DFT results

compound, symmetry, case, functional, remark, result
BaCu3O4, "Cmmm, no. 65", "germanium at the copper position (Ge_Cu) (site 2 of 2), 1 in 12", r²SCAN+D3(BJ)-ATM, "doubtful: the moment doesn't fit the electron count, so bands are partly filled on this k-mesh", net spin moment of the cell 4.193 μB; largest spin moment on one atom 0.583 μB
InCrO2(11-20) slab, "R-3m, no. 166", 4.5 Å film, SevenNet-l3i5 (machine-learned potential), -, surface energy 1.21 J/m²